{"compound": "monoclinic Cu₂MnF₆", "space_group": "C2/m", "method": "r2SCANh", "mean atomic volume [Å^3/atom]": 12.6}
{"compound": "cubic Cu₃WO₆", "space_group": "Pa3̄", "system": "temperature: 300", "method": "r2SCAN+U", "four-phonon scattering fraction for heat-carrying modes at 300 K from the Boltzmann transport equation with r2SCAN+U [%]": 19.4, "r2SCAN+U BTE phonon MFP at 50% thermal conductivity accumulation at 300 K [nm]": 31.4}
{"compound": "Na16Ga4GeTe12", "space_group": "I23", "method": "r2SCAN meta-GGA", "crystallographic density Dx [g/cc]": 3.90, "E_hull (compound itself excluded from the hull) [meV/atom]": 63, "cohesion energy [eV atom⁻¹]": 2.69}
{"compound": "orthorhombic Sn₂GeTe₃", "space_group": "Cmc2₁", "system": "temperature: 600, bands: hse06, carriers: holes, doping: 19", "method": "strained cells' levels (r2SCAN, without spin-orbit coupling)", "hole deformation potential [eV]": 4.2}
{"compound": "orthorhombic AlSi₄C₄N", "space_group": "Cmc2₁", "method": "HSE06 hybrid DFT", "calculated smallest direct gap [eV]": 3.95}
{"compound": "monoclinic Au₃NbTe₄", "space_group": "P2/m", "method": "r2SCAN+rVV10", "net spin moment [μ_B/atom]": 0.00}
{"compound": "cubic FeCo₆Cu", "space_group": "Fm3̄m", "system": "(331) surface", "method": "r2SCAN meta-GGA", "surface formation energy [J m-2]": 2.48}
{"compound": "cubic Th₃P₄", "space_group": "I4̄3d", "system": "temperature: 600, bands: hse06, carriers: electrons, doping: 19", "method": "strained cells' levels (r2SCAN, without spin-orbit coupling)", "CBM deformation potential E_def [eV]": 4.5}
{"compound": "tetragonal Tm₄HfN₅", "space_group": "I4/m", "method": "r2SCAN meta-GGA", "remark": "4f moments left out", "net spin moment [μ_B/atom]": 0.00}
{"compound": "Pr2Co3Al9", "space_group": "Cmcm", "method": "r2SCAN meta-GGA", "remark": "4f moments left out", "net spin moment [μ_B/atom]": 0.00}
{"compound": "orthorhombic CaAl", "space_group": "Cmcm", "method": "r2SCAN, from the optical spectrum", "plasma frequency ωp of the free electrons [eV]": 4.33}
{"compound": "hexagonal RhSn", "space_group": "P6/mmm", "system": "(101̄0) surface", "method": "r2SCAN meta-GGA", "workfunction [eV]": 4.25}
{"compound": "CaY3O2N2", "space_group": "I4/mmm", "method": "r2SCAN meta-GGA", "crystallographic density Dx [g/cc]": 5.36, "E_hull (compound itself excluded from the hull) [meV/atom]": 51, "cohesion energy [eV atom⁻¹]": 6.28, "N(EF) [per eV per atom]": 0.17}
{"compound": "tetragonal GeS₂", "space_group": "P4₂/nmc", "system": "carriers: holes", "method": "HSE06 hybrid DFT", "remark": "or more", "HSE06 hole effective mass along the heaviest direction [m₀]": 50}
{"compound": "rhombohedral Li₂TiS₃", "space_group": "R3̄", "method": "r2SCAN meta-GGA", "static relative permittivity": 49.6}
{"compound": "monoclinic PbCu₂O₂", "space_group": "C2/c", "system": "temperature: 300", "method": "r2SCAN+U", "phonon thermal conductivity in the c direction at 300 K from the BTE with r2SCAN+U force constants [W/mK]": 2.36}
{"compound": "Fe3Co2Ir3", "space_group": "P4/mmm", "method": "r2SCAN meta-GGA", "net spin moment [μ_B/atom]": 1.64}
{"compound": "Al3Ge", "space_group": "Cmcm", "method": "r2SCAN meta-GGA", "current spin polarization P (majority minus minority) [%]": 0.00, "minimum plasma frequency over all directions [eV]": 1.28, "intraband plasma frequency maximised over crystal directions [eV]": 8.21, "ρλ figure of merit [10⁻¹⁶ Ω m²]": 12.5, "best-axis resistivity scaling figure of merit ρ0 × λ [10⁻¹⁶ Ω m²]": 7.9, "ρλ along the worst axis [10⁻¹⁶ Ω m²]": 160.2}
{"compound": "hexagonal MgTi₂WN₄", "space_group": "P6₃/mmc", "method": "r2SCAN meta-GGA", "ωp,mid/ωp,max (principal values)": 1, "solar-weighted absorptance of a planar surface [%]": 56, "T_vis (daylight, 10 nm thick film) [%]": 57, "−ε′/ε″ (633 nm)": 0.00, "power reflection coefficient at 633 nm [%]": 34, "633 nm reflectivity contrast between light polarizations [points]": 20}
{"compound": "hexagonal Ti₄B₂C₂O", "space_group": "P6̄m2", "method": "phonons alone in r2SCAN, at 300 K", "r2SCAN electron mean free path at 300 K [nm]": 11.8}
{"compound": "V2SnC MAX phase", "space_group": "P63/mmc", "method": "r2SCAN meta-GGA", "remark": "the magnetic order is undecided", "net spin moment [μ_B/atom]": 0.00}
{"compound": "β′-MoO₃", "space_group": "P2₁/c", "system": "wavelength: 355, thickness: 2000, diameter: 50, bias: 3, gap: HSE06, bands: semilocal", "method": "a photodiode's simulation (drift-diffusion, with HSE06's gap and AMSET on r2SCAN's bands)", "photodiode 3 dB bandwidth [GHz]": 2.57, "photodiode quantum efficiency (QE) at 355 nm [%]": 100, "bandwidth-efficiency product [GHz]": 2.56, "saturation current density J_sat [A/cm²]": 981.0}
{"compound": "monoclinic PbHgS", "space_group": "P2₁/m", "method": "r2SCAN+rVV10", "calculated smallest direct gap [eV]": 1.09}
{"compound": "Zn2W3O8", "space_group": "R3m", "method": "r2SCAN+U", "crystallographic density Dx [g/cc]": 8.98}
{"compound": "Ru3Rh", "space_group": "R-3m", "method": "r2SCAN meta-GGA", "calculated energy gap [eV]": 0.00}
{"compound": "tetragonal BaLa₂CoS₅", "space_group": "I4/mcm", "method": "Boltzmann equation in r2SCAN", "relative coherence contribution to the lattice thermal conductivity at 300 K (BTE, r2SCAN) [%]": 15.00, "average phonon linewidth-to-frequency ratio at 300 K from the Boltzmann transport equation with r2SCAN [%]": 3.00}
{"compound": "monoclinic Ag₂Ni₃Mn₃FePd(AsO₄)₂(PO₄)₄", "space_group": "C2", "system": "temperature: 300", "method": "Boltzmann equation in r2SCAN+U", "remark": "without scattering by spins", "isotropically averaged lattice contribution to the thermal conductivity at 300 K (DFT+U, r2SCAN functional) [W/mK]": 1.33, "smallest principal value of the lattice thermal conductivity tensor at 300 K from the Boltzmann transport equation with r²SCAN+U [W/mK]": 1.13, "ratio of maximum to minimum directional lattice thermal conductivity at 300 K from the Boltzmann transport equation with r2SCAN+U": 1.38}
{"compound": "ZnAl3GeN5", "space_group": "P1", "method": "r2SCAN meta-GGA", "remark": "without LO-TO splitting", "highest optical phonon frequency at Γ [1/cm]": 762}
{"compound": "monoclinic Ag₂Cd₂GaAsSe₆", "space_group": "Cm", "method": "r2SCAN meta-GGA", "E_f [eV atom⁻¹]": -0.45}
{"compound": "monoclinic Na₂PO₃", "space_group": "C2/m", "method": "r2SCAN+rVV10", "E_f [eV atom⁻¹]": -2.31}
{"compound": "trigonal W₂Se₇", "space_group": "P3", "method": "HSE06+D3", "E_f [eV atom⁻¹]": -0.34}
{"compound": "Ba(IO3)2", "space_group": "Cc", "method": "r2SCAN+rVV10", "calculated energy gap [eV]": 3.92}